Within DFT-PBEsol, In$_2$Ni$_5$ (Cccm) is found to have an electronic density of states near the Fermi level (within about 0.4 eV) of 1.018 states/eV per atom, a VRH shear modulus G of 61.89 GPa, a Young's modulus E in the Hill approximation of 164.8 GPa, a polycrystalline Poisson's ratio ν (Hill average) of 0.331, a polycrystalline longitudinal elastic wave velocity v$_l$ of 5.094 km/s and a polycrystalline transverse sound velocity of 2.558 km/s. Within DFT (LDA), stibnite Sb2S3 (Pnma) (+1.5% shear strain between [001] and [010]) is found to have a hole eff. mass (directional harmonic avg.) of 0.979 m_0. Mn$_4$GeTe$_5$ (R-3m) was studied in r2SCAN+rVV10 (remark: not the ground state; doubtful: it includes the strain energy of another functional's geometry), where its formation energy per atom equals -0.4 eV per atom. TiAlO3 (R3m) was studied in hybrid DFT (HSE06), where its volume per atom equals 10 Å³/atom. RhV (Pmma) (on the lattice of NbRh) was studied in PBEsol+SOC, where its electronic density of states near the Fermi level (within about 0.2 eV) equals 1.369 states/eV per atom, its largest atomic spin magnetic moment equals 0.783 μ_B and its magnitude of the largest atomic orbital magnetic moment equals 0.010 μ_B. orthorhombic PZO (+3% biaxial strain in the (001) plane) was studied in DFT-PBEsol, where its hole eff. mass (directional harmonic avg.) equals 0.668 m_0, its energy relative to the unstrained structure equals 16.97 meV per atom and its average in-plane stress (tensile positive) equals 5.774 GPa. BiAg$_6$SbTe$_4$Se$_4$ (P1) was studied in DFT (r2SCAN), where its ρ equals 6.127 g/cm^3, its mean nearest-neighbour distance equals 2.647 angstrom, its cell parameter a equals 7.584 angstrom, its unit cell dimension b equals 7.662 angstrom, its c lattice constant equals 8.885 angstrom and its mean distance d$_{avg}$ of the 4 nearest atoms from the Te site equals 2.789 angstrom. Within DFT-PBEsol, AgCu$_7$ (Fm-3m) (on the lattice of Pd7Ag) is found to have an electronic density of states near the Fermi level (within about 0.2 eV) of 0.355 states/eV per atom, an elastic constant C$_{11}$ of 67.72 GPa and an elastic constant C$_{12}$ of 33.56 GPa. Within DFT-PBEsol, AlGa$_3$As$_4$ (Cm) is found to have a hole eff. mass (directional harmonic avg.) of 0.124 m_0. Within hybrid DFT (HSE06), Ni$_2$AgIO$_6$ (R3) (+2% biaxial strain in the (0001) plane, other dimensions held) (remark: not the ground state) is found to have a net spin moment of 0.4 Bohr magnetons per atom. CdPbSTe (R3m) was studied in DFT (r2SCAN), where its m$_e$* equals 0.18 m_0. Within DFT (r2SCAN), TaNb2WC4 (R3m) (R3m order with 10% unlike pairs) is found to have a formation energy per atom of -0.5 eV per atom.